Calculated properties

## Pm-3n Nb3Au(100) on P6/mmm YSi2(10-11)
r2SCAN+rVV10 results
work of interfacial separation: 3.06 J/m²
minimum interfacial distance: 2.45 Å
work function of Nb3Au minus that of YSi2: -0.223 eV

## tetragonal TaAs(103)/monoclinic Al2O3(100) interface
r2SCAN+rVV10 results
remark: this method failed a lab check: work of separation
work of interfacial separation: 0.357 J/m²